## amorphous Si28B6P4O75 (BPSG, 3 B : 2 P : 14 Si), reaction P-O + HCl → P-Cl + H-O of one molecule with one P-O bond, at one 1.56 Å bond picked as typical, with the attacked P bonded to 4 O, and the leaving O to 1 P and 1 Si at an angle of 147° to the bond, before the molecule comes
r2SCAN+rVV10 results
remark: the glass is a bond-switching model
Bader charge of the attacked P: 3.77 e
Bader charge of the leaving O: -1.61 e